DFT results

Within DFT-r2SCAN, Sn at the bcc Mo Σ19 (116)[1-10] symmetric tilt boundary (solute coverage of one atom per 0.61 nm²) (remark: only its sign was checked against measurements) is found to have a Rice-Wang change in work of separation per solute atom, solute left in its as-cleaved position (negative if embrittling) of -1.17 eV and a ΔW_sep per unit area, no solute redistribution after cleavage of -0.31 J/m^2.
Cl in the Σ5 (001) twist grain boundary of FCC Cu (solute coverage of one atom per 0.64 nm²) was studied in RPBE (remark: only its sign in r2SCAN was checked against measurements), where its Rice-Wang change in work of separation per solute atom, solute left in its as-cleaved position (negative if embrittling) equals -2.54 eV.
Within RPBE, P at the Mo(110)/Si-terminated 3C-SiC(111) coincidence interface (1 solute per 0.84 nm², 6:5 surface unit cell match, twist angle 19.5°, SiC strain 2.3% and 0.2%) (remark: the same calculation in r2SCAN missed its lab check; an idealized interface, with no sites tried inside the SiC) is found to have a Rice-Wang change in work of separation per solute atom, solute on the Mo fracture surface (negative if embrittling) of -1.24 eV.
Within RPBE, Si at the Cu(111)/C-terminated 3C-SiC(-1-1-1) coincidence interface (1 solute per 0.72 nm², 13:9 surface unit cell match, twist angle 13.9°, SiC strain -1.4% and -1.4%) (remark: the same calculation in r2SCAN missed its lab check; an idealized interface, with no sites tried inside the SiC; includes a transfer of charge that parted faces wouldn't have) is found to have a Rice-Wang change in work of separation per solute atom, solute on the SiC fracture surface (negative if embrittling) of -0.66 eV.
hcp Ru (10-11)[1-210] symmetric tilt grain boundary containing Zr (solute coverage of one atom per 0.66 nm²) was studied in DFT-PBEsol (remark: only its sign in r2SCAN was checked against measurements), where its Rice-Wang change in work of separation per solute atom, solute left in its as-cleaved position (negative if embrittling) equals -0.68 eV.
the Σ3 (112)[1-10] symmetric tilt CSL boundary in CsCl-type RuAl with Al substituted by Sn (solute coverage of one atom per 0.87 nm²) was studied in DFT-PBEsol (remark: not checked against measurements), where its free-surface minus interface segregation energy per solute atom (Rice-Wang, negative = embrittling), with the most stable site on either fracture surface equals -1.35 eV.
Within RPBE, P-for-Al substitution at the (211) twin boundary in θ-CuAl2 (solute coverage of one atom per 0.74 nm²) (remark: not checked against measurements; a lower, rearranged form isn't counted) is found to have a Rice-Wang change in work of separation per solute atom, solute left in its as-cleaved position (negative if embrittling) of -0.25 eV.
Cu in the Σ5 (001) twist grain boundary of FCC Ir (solute coverage of one atom per 0.74 nm²) was studied in DFT-PBEsol (remark: only its sign in r2SCAN was checked against measurements), where its Rice-Wang change in work of separation per solute atom, solute left in its as-cleaved position (negative if embrittling) equals -0.46 eV.
Within RPBE, Cl at the Σ3 (112)[1-10] symmetric tilt grain boundary in fcc Rh (one solute atom per 0.71 nm²) (remark: only its sign in r2SCAN was checked against measurements) is found to have a free-surface minus interface segregation energy per solute atom (Rice-Wang, negative = embrittling), with the most stable site on either fracture surface of -4.09 eV.
interfacial Si at coincident W(001)/TiN(001) (1 solute per 0.80 nm², 8:9 surface unit cell match, twist angle 45°, TiN strain -0.2% and -0.2%) was studied in DFT-PBEsol (remark: the same calculation in r2SCAN missed its lab check; an idealized interface, with no sites tried inside the TiN), where its Rice-Wang change in work of separation per solute atom, solute on the TiN fracture surface (negative if embrittling) equals 2.37 eV.
Within RPBE, O interstitial at the Σ5 (210)[001] symmetric tilt grain boundary in CsCl-type NiAl (solute coverage of one atom per 0.73 nm²) (remark: not checked against measurements) is found to have a free-surface minus interface segregation energy per solute atom (Rice-Wang, negative = embrittling), with the most stable site on either fracture surface of -1.36 eV.
copper at the coincidence-lattice interface of rhodium (111) with the nitrogen-terminated (111) face of TiN (1 solute per 1.00 nm², 16:13 surface unit cell match, twist angle 13.9°, TiN strain -0.4% and -0.4%) was studied in DFT-r2SCAN (remark: this method missed its lab check; an idealized interface, with no sites tried inside the TiN; the host has moments that may be an artifact), where its Rice-Wang change in work of separation per solute atom, solute on the Rh fracture surface (negative if embrittling) equals 0.11 eV and its solute-induced change in work of separation, with the solute on the Rh side after fracture equals 0.02 J/m^2.
Within RPBE, N at the coincidence interface of Mo(110) with N-terminated WC-type TaN(0001) (one solute atom per 1.05 nm², matched at 15:14 surface cells, rotated by 0.4°, TaN strained by 1.4% and -0.7%) (remark: the same calculation in r2SCAN missed its lab check; an idealized interface, with no sites tried inside the TaN; the fracture surfaces are metastable) is found to have a Rice-Wang change in work of separation per solute atom, solute on the Mo fracture surface (negative if embrittling) of -0.68 eV.
Cl on the Ti site at the (113) twin boundary in C54 TiSi2 (area per solute 0.72 nm², axis convention a < b < c) was studied in DFT-r2SCAN (remark: not checked against measurements; a lower, rearranged form isn't counted; the fracture surfaces are metastable), where its free-surface minus interface segregation energy per solute atom (Rice-Wang, negative = embrittling), with the most stable site on either fracture surface equals -4.03 eV, its W_sep(segregated) − W_sep(clean), solute at the lowest-energy site on either fracture surface equals -0.90 J/m^2 and its energy to transfer the solute from a substitutional site in bulk TiSi2 to its most stable site on either fracture surface equals -7.11 eV.
Within RPBE, Si substituting for Al at the coincidence interface of RuAl(110) with Si-terminated 3C-SiC(111) (1 solute per 1.64 nm², 13:20 surface unit cell match, twist angle 16.1°, SiC strain 0.8% and -1.3%) (remark: the same calculation in r2SCAN missed its lab check; an idealized interface, with no sites tried inside the SiC) is found to have a Rice-Wang change in work of separation per solute atom, solute on the RuAl fracture surface (negative if embrittling) of 0.06 eV.
Within RPBE, an interstitial O atom at the coincidence interface formed by the Al3Sc(111) and Ru(0001) surfaces (interfacial solute density of one atom per 0.87 nm², 3:13 surface cells in coincidence at 16.1°, ruthenium layer strained by 2.7% and 2.7%) (remark: the same calculation in r2SCAN missed its lab check; an idealized interface, with no sites tried inside the Ru; the conductor would break within itself first) is found to have a Rice-Wang change in work of separation per solute atom, solute on the Al3Sc fracture surface (negative if embrittling) of -1.13 eV.
Within DFT-r2SCAN, S substituting for Si at the coincidence interface of tetragonal WSi2(110) with Ta-terminated WC-type TaN(0001) (1 solute per 0.71 nm², 4:9 surface unit cell match, twist angle 0.2°, TaN strain 3.1% and 2.3%) (remark: this method missed its lab check; an idealized interface, with no sites tried inside the TaN; the host has moments that may be an artifact; the conductor would break within itself first) is found to have a Rice-Wang change in work of separation per solute atom, solute on the TaN fracture surface (negative if embrittling) of -3.77 eV and a ΔW_sep (solute on the TaN fracture surface) of -0.85 J/m^2.
Within DFT-PBEsol, Si-site Ti at the symmetric tilt grain boundary with (114) boundary plane and [1-10] tilt axis in C11b WSi2 (solute coverage of one atom per 0.82 nm²) (remark: not checked against measurements) is found to have a free-surface minus interface segregation energy per solute atom (Rice-Wang, negative = embrittling), with the most stable site on either fracture surface of -0.27 eV.
Cl-for-Mo substitution at the (211) twin boundary in C11b MoSi2 (solute coverage of one atom per 0.85 nm²) was studied in RPBE (remark: not checked against measurements), where its free-surface minus interface segregation energy per solute atom (Rice-Wang, negative = embrittling), with the most stable site on either fracture surface equals -4.80 eV.
Cu_Sc substitutional defect at the coincidence-site interface of Al3Sc(111) and TiN(111), the latter N-terminated (1 solute per 0.87 nm², 1:4 surface unit cell match, twist angle 0°, TiN strain -3.4% and -3.4%) was studied in DFT-r2SCAN (remark: this method missed its lab check; an idealized interface, with no sites tried inside the TiN; the conductor would break within itself first), where its Rice-Wang change in work of separation per solute atom, solute on the Al3Sc fracture surface (negative if embrittling) equals -0.05 eV and its ΔW_sep (solute on the Al3Sc fracture surface) equals -0.01 J/m^2.
H at the Σ3 (112)[1-10] symmetric tilt grain boundary in fcc Al (one solute atom per 0.78 nm²) was studied in RPBE (remark: only its sign in r2SCAN was checked against measurements), where its Rice-Wang change in work of separation per solute atom, solute left in its as-cleaved position (negative if embrittling) equals -0.42 eV.
interstitial N at the metastable form of the coincidence interface of NiAl(110) with N-terminated wurtzite AlN(000-1) (1 solute per 0.93 nm², 8:11 surface unit cell match, twist angle 12.4°, AlN strain 3.7% and -2.7%) was studied in DFT-PBEsol (remark: the same calculation in r2SCAN missed its lab check; an idealized interface, with no sites tried inside the AlN; the clean interface may be only metastable; the conductor would break within itself first; the fracture surfaces are metastable), where its Rice-Wang change in work of separation per solute atom, solute on the NiAl fracture surface (negative if embrittling) equals -0.55 eV.
interstitial hydrogen at the coincidence boundary between the (110) face of tetragonal MoSi2 and the N-terminated TiN(111) surface (1 solute per 0.71 nm², 4:9 surface unit cell match, twist angle 0.1°, TiN strain 0.9% and 0.6%) was studied in RPBE (remark: the same calculation in r2SCAN missed its lab check; an idealized interface, with no sites tried inside the TiN; the fracture surfaces are metastable), where its Rice-Wang change in work of separation per solute atom, solute on the MoSi2 fracture surface (negative if embrittling) equals -0.71 eV.
Cu at the coincidence interface of Ru(0001) with β-Si3N4(0001) (one solute atom per 1.58 nm², matched at 25:3 surface cells, rotated by 30°, Si3N4 strained by 2.6% and 2.6%) was studied in DFT-PBEsol (remark: the same calculation in r2SCAN missed its lab check; an idealized interface, with no sites tried inside the Si3N4), where its Rice-Wang change in work of separation per solute atom, solute on the Ru fracture surface (negative if embrittling) equals 0.00 eV.
Pt at the coincidence interface of Cu(111) with β-Si3N4(0001) (one solute atom per 0.50 nm², matched at 9:1 surface cells, rotated by 0°, Si3N4 strained by -0.3% and -0.3%) was studied in RPBE (remark: the same calculation in r2SCAN missed its lab check; an idealized interface, with no sites tried inside the Si3N4; the conductor would break within itself first; the fracture surfaces are metastable; includes a transfer of charge that parted faces wouldn't have), where its Rice-Wang change in work of separation per solute atom, solute on the Si3N4 fracture surface (negative if embrittling) equals 1.41 eV.
Within RPBE, B at the coincidence interface of Ru(0001) with Al-terminated α-Al2O3(0001) (1 solute per 0.76 nm², 3:1 surface unit cell match, twist angle 30°, Al2O3 strain -1.6% and -1.6%) (remark: the same calculation in r2SCAN missed its lab check; an idealized interface, with no sites tried inside the Al2O3; the cell's two interfaces act on each other across the thin layer; a lower structure may exist) is found to have a Rice-Wang change in work of separation per solute atom, solute on the Ru fracture surface (negative if embrittling) of -0.66 eV.
S substituting for Mo at the coincidence interface of tetragonal MoSi2(110) with bcc Ta(110) (interfacial solute density of one atom per 1.06 nm², 3:7 surface cells in coincidence at 24.7°, tantalum layer strained by 1.4% and -3.1%) was studied in RPBE (remark: the same calculation in r2SCAN missed its lab check; an idealized interface, with no sites tried inside the Ta; the conductor would break within itself first), where its Rice-Wang change in work of separation per solute atom, solute on the Ta fracture surface (negative if embrittling) equals -4.56 eV.
Within DFT-r2SCAN, B at the coincidence interface between Ru(0001) and bcc Ta(110) (interfacial solute density of one atom per 0.76 nm², 6:5 surface cells in coincidence at 19.5°, tantalum layer strained by 0.2% and -1.8%) (remark: this method missed its lab check; an idealized interface, with no sites tried inside the Ta; the conductor would break within itself first) is found to have a Rice-Wang change in work of separation per solute atom, solute on the Ru fracture surface (negative if embrittling) of 0.02 eV and a solute-induced change in work of separation, with the solute on the Ru side after fracture of 0.00 J/m^2.
Th at the Ir(111)/α-quartz SiO2(0001) coincidence interface with O-terminated SiO2 (1 solute per 0.83 nm², 13:4 surface unit cell match, twist angle 13.9°, SiO2 strain -0.4% and -0.4%) was studied in DFT-r2SCAN (remark: this method missed its lab check; an idealized interface, with no sites tried inside the SiO2; the partner has distorted; the fracture surfaces are metastable; the bare oxygen-rich face may have a lower form), where its Rice-Wang change in work of separation per solute atom, solute on the Ir fracture surface (negative if embrittling) equals 3.43 eV and its solute-induced change in work of separation, with the solute on the Ir side after fracture equals 0.66 J/m^2.
Within r2SCAN+rVV10, C solute at the Ru(0001)∥BLG coincidence-lattice interface (0.82 nm² per solute atom, 13:16 coincidence of surface unit cells, 13.9° in-plane rotation, strain in graphene of -1% and -1%) (remark: the same calculation in r2SCAN missed its lab check; an idealized interface, with no sites tried inside the graphene; may not be fully relaxed) is found to have a Rice-Wang cohesion enhancement per segregant atom on the graphene fracture face (negative values indicate embrittlement) of 5.11 eV and a change in the work of separation per area (solute on the graphene fracture surface) of 1.00 J/m².
interstitial B at the coincidence interface of C54 TiSi2(001) with Ti-terminated TiN(111) (one solute atom per 1.38 nm², matched at 7:19 surface cells, rotated by 4.2°, TiN strained by -3.1% and -3.6%, with a the shortest axis and c the longest) was studied in RPBE (remark: the same calculation in r2SCAN missed its lab check; an idealized interface, with no sites tried inside the TiN; the host has moments that may be an artifact; the interface was relaxed in a higher electronic state; the conductor would break within itself first), where its Rice-Wang change in work of separation per solute atom, solute on the TiSi2 fracture surface (negative if embrittling) equals 0.11 eV.
Within DFT-r2SCAN, Ge impurity at the coincidence interface of (111)-oriented Cu and (0001)-oriented Ru (interfacial solute density of one atom per 0.72 nm², 13:12 surface cells in coincidence at 16.1°, ruthenium layer strained by -2.7% and -2.7%) (remark: this method missed its lab check; an idealized interface, with no sites tried inside the Ru; the conductor would break within itself first) is found to have a Rice-Wang change in work of separation per solute atom, solute on the Ru fracture surface (negative if embrittling) of -0.52 eV and a solute-induced change in work of separation, with the solute on the Ru side after fracture of -0.12 J/m^2.